Compound; Case; Theory; Remark; Result
amorphous Ga-Zn-O with Ga:Zn = 2:1; "O atom (bonded to 2 Ga and 1 Zn; 3.16 Å from the defect) at an O vacancy (charge 0; the missing O was bonded to 2 Ga and 1 Zn; nearest metals Zn at 1.6 Å, Ga at 1.7 Å, Ga at 2.4 Å, Ga at 3.1 Å and Ga at 3.2 Å)"; r²SCAN; "not checked against measurements; a learned potential made the glass; with the core hole its sign may differ"; "initial-state O 1s core-level binding energy shift relative to the O average in the defect-free film 0.01 eV; O 1s BE shift (initial state only, same atom, defective minus pristine) -0.10 eV"
amorphous In-Ga-Zn oxide (In:Ga:Zn = 3:1:1); "O atom (bonded to 2 In and 2 Zn; 3.57 Å from the defect) at interstitial H (charge -1; as a hydroxyl; nearest metals Ga at 2.4 Å, Zn at 2.5 Å, In at 2.6 Å, In at 2.8 Å and In at 2.9 Å)"; r²SCAN; "not checked against measurements; a learned potential made the glass; it may ionize in a larger cell; metals trap two of the electrons, and in HSE06 such forms are almost never as stable as charge +1; includes a lasting rearrangement of the glass; without the cell's charged background, about 0.2 eV higher per unit of positive charge; with the core hole its sign may differ"; "initial-state O 1s core-level binding energy shift relative to the O average in the defect-free film 0.26 eV; O 1s BE shift (initial state only, same atom, defective minus pristine) -0.19 eV"
a-InGaZnO (In:Ga:Zn = 1:2:1); "O atom (bonded to 2 In and 2 Zn; 3.10 Å from the defect) at an O vacancy with one H 3.9 Å away (charge -1; as H on metal; the missing O was bonded to 2 Ga and 1 Zn; the metals nearest to the vacant site are Ga at 1.3 Å, Ga at 2.1 Å, In at 2.1 Å, Ga at 3.3 Å and Ga at 3.4 Å)"; r²SCAN; "not checked against measurements; a learned potential made the glass; metals trap two of the electrons, and in HSE06 such forms are almost never as stable as charge +1; without the cell's charged background, about 0.2 eV higher per unit of positive charge; with the core hole its sign may differ"; "initial-state O 1s core-level binding energy shift relative to the O average in the defect-free film -0.28 eV; O 1s BE shift (initial state only, same atom, defective minus pristine) -0.09 eV"
a-InGaZnO (In:Ga:Zn = 4:1:1); "O atom (bonded to 2 In and 1 Ga; 3.09 Å from the defect) at an O vacancy with one H 4.2 Å away (charge -1; as H on metal; the missing O was bonded to 1 In and 2 Ga; the metals nearest to the vacant site are Zn at 1.7 Å, In at 1.8 Å, In at 2.3 Å, In at 2.4 Å and Ga at 3.5 Å)"; r²SCAN; "not checked against measurements; a learned potential made the glass; metals trap two of the electrons, and in HSE06 such forms are almost never as stable as charge +1; without the cell's charged background, about 0.2 eV higher per unit of positive charge; with the core hole its sign may differ"; "initial-state O 1s core-level binding energy shift relative to the O average in the defect-free film -0.10 eV; O 1s BE shift (initial state only, same atom, defective minus pristine) 0.34 eV"
amorphous In-Ga oxide (In:Ga = 1:2); interstitial H (charge +1); r²SCAN; "not checked against measurements; a learned potential made the glass; without the cell's charged background, about 0.2 eV higher per unit of positive charge; with the core hole its sign may differ; some sites aren't minima in HSE06; some sites include a lasting rearrangement of the glass"; "defect-induced change in the average initial-state 1s binding energy of the same non-hydroxyl oxygen atoms within 4 Å of the defect (mean across 32 sites) 0.09 eV; initial-state O 1s BE shift (avg. over non-OH O within 4 Å of the defect vs. same atoms without it, min. of 32 sites) -0.12 eV; initial-state ΔEB(O 1s) (mean for non-hydroxyl O within 4 Å of the defect, referenced to the same atoms in the defect-free cell, highest of 32 sites) 0.20 eV"
a-InGaZnO (In:Ga:Zn = 3:1:2); "O atom (bonded to 3 In; to 4 In without the defect; 3.61 Å from the defect) at an O vacancy with one H 2.0 Å away (charge -1; as H on metal; the missing O was bonded to 3 In; the metals nearest to the vacant site are In at 1.7 Å, In at 1.7 Å, In at 2.2 Å, Ga at 3.6 Å and Ga at 3.6 Å)"; r²SCAN; "not checked against measurements; a learned potential made the glass; metals trap two of the electrons, and in HSE06 such forms are almost never as stable as charge +1; without the cell's charged background, about 0.2 eV higher per unit of positive charge; with the core hole its sign may differ"; "initial-state O 1s core-level binding energy shift relative to the O average in the defect-free film -0.20 eV; O 1s BE shift (initial state only, same atom, defective minus pristine) -0.23 eV"
amorphous In-Zn oxide (In:Zn = 5:1); "O atom (bonded to 3 In and 1 Zn; 3.83 Å from the defect) at interstitial H (charge +1; as a hydroxyl; nearest metals In at 2.6 Å, In at 2.8 Å, In at 2.9 Å, In at 2.9 Å and In at 3.1 Å)"; r²SCAN; "not checked against measurements; a learned potential made the glass; without the cell's charged background, about 0.2 eV higher per unit of positive charge; with the core hole its sign may differ"; "initial-state O 1s core-level binding energy shift relative to the O average in the defect-free film 0.13 eV; O 1s BE shift (initial state only, same atom, defective minus pristine) 0.03 eV"
amorphous Ga-Zn oxide (Ga:Zn = 5:1); "O atom (bonded to 3 Ga; 3.12 Å from the defect) at interstitial H (charge +1; as a hydroxyl; nearest metals Ga at 2.3 Å, Ga at 2.4 Å, Ga at 2.5 Å, Ga at 2.6 Å and Ga at 3.4 Å)"; r²SCAN; "not checked against measurements; a learned potential made the glass; includes a lasting rearrangement of the glass; without the cell's charged background, about 0.2 eV higher per unit of positive charge; with the core hole its sign may differ"; "initial-state O 1s core-level binding energy shift relative to the O average in the defect-free film 0.72 eV; O 1s BE shift (initial state only, same atom, defective minus pristine) 0.00 eV"